crystal; symmetry; system; functional; mean distance to the nearest neighbour [Å]; distance between the film's outermost nuclei [Å]; shortest distance between two atoms [Å]
Hf4 N4 Ta1; #87; (001) facet, 4.5 Å thick; r2SCAN; 2.182; 2.473; 2.177